Simulation summary

## monazite-type CaSO4, neutral native O interstitial (O_i), 24-atom cell, chemical potentials of the pure elements
HSE06 hybrid DFT results
formation enthalpy: 2.8 eV

## RaSb2O6(10-11) surface [P-31m], 11.0 Å thick film
r²SCAN+D4 results
computed smallest direct gap: 3.051 eV

## NiC2N2S2 [C2/m], neutral C interstitial, 42-atom cell, from the pure elements
HSE06 hybrid DFT results
remark: doubtful: it includes the strain energy of another functional's geometry
formation enthalpy: 3.4 eV

## hexagonal ZnS
HSE06 hybrid DFT results
computed largest eigenvalue gap in the neighborhood of the Fermi level: 3.539 eV
computed occupied-unoccupied gap: 3.539 eV
observed: band gap = 3.91 eV (2H, 2 K, gap at Gamma)

## TaMoS3Te [Imm2], neutral Mo-on-Te antisite, 24-atom cell, from the pure elements
PET-OMat-S (machine-learned potential) results
remark: doubtful: it includes the strain energy of another functional's geometry
formation enthalpy: 2.5 eV

## KLi2LuSb2(11-20) surface [P-3m1], 6.9 Å thick film
HSEsol results
remark: doubtful: it includes the strain energy of another functional's geometry
surface energy: 0.6 J/m^2

## Pt7Ga2Sn(100) surface [I4/mmm], 6.1 Å thick film
HSE06 hybrid DFT results
computed energy band gap: 0.0 eV

## AuCuIn2Te4 [I-4]
vdW-DF3-opt2 results
E_f: -0.2 eV/atom

## KAgCO3 [Pcca]
DFT (PBEsol) results
E_f: -1.4 eV/atom

## Mo2SeTe3 [C2/m]
r²SCAN+rVV10 results
a-axis lattice constant: 28.55 Å
length of lattice vector b: 3.485 Å
c-axis lattice parameter: 6.030 Å
ρ_calc: 7.374 g/cc
avg. NN distance rNN: 2.629 Å
lattice angle β of the conventional cell: 101.2 °

## ScZr5Ru4 [P4/mmm], Hf substitutional on Zr (Hf_Zr) (site 3 of 3), 1 out of 20
PET-MAD-S 1.6 (machine-learned potential) results
substitution energy: -0.3 eV

## SnGe11 [C222], neutral Ge vacancy (site 1 of 5), 24-atom cell, Sn-rich
PET-OMAD-S (machine-learned potential) results
formation enthalpy: 2.2 eV